In the lab, BaTiO3 (P4mm) shows a band gap of 3.3 eV (n-type). Calculations on Fe substituting for Ti (site 2 of 2) in hexagonal BaTiO3 (P63/mmc) (1 in 6) with hybrid DFT (HSE06) (remark: doubtful) yield a computed maximum gap around the Fermi energy of 2.476 eV.

With DFT (PBE), we obtain for Si4Ge3C (P3m1) a mean density of states in a window of roughly ±0.4 eV centred on EF of 0.118 states/eV per atom and an energy of mixing ΔE_mix (reference states: SiC and SiGe, both in space group P63mc) of 334.2 meV atom⁻¹.

As measured, GaSe (phase not stated) has an electron affinity of 3.35 eV. With DFT (LDA), we obtain for a 2D sheet of 2H ε-gallium selenide (3-layer slab) a conduction band minimum below the vacuum level of 4.2 eV.

With PET-MAD-S 1.6 (machine-learned potential), we obtain for YScF₆ (yttrium scandium fluoride) (Fm-3m) a compression modulus of 86 GPa.